[RPBE on rescaled rev-vdW-DF2 geometries] Pd substituted for one Si atom 0.3 Å below the Si-terminated C49-TiSi2(021) surface, a<c<b cell choice (remark: the same calculation in rev-vdW-DF2 missed its lab check on pure metals; the real surface would probably be partly covered by its own adatoms): substitution energy (Pd taken from solid Pd, Si returned to solid Si) = -0.50 eV, segregation energy (from the like site 5.1 Å deep, negative if this site is favored) = -0.54 eV